Computed values

[r²SCAN] U3Co2Ni4 (P-1): theoretical density = 13.84 g/cm³, decomposition energy (negative if stable) = 53 meV per atom, energy of cohesion = 5.11 eV per atom, total density of states (TDOS) at EF = 1.36 per eV per atom
[r²SCAN+rVV10] Ge2Te3 (C2/c): enthalpy of formation = 0.0 eV per atom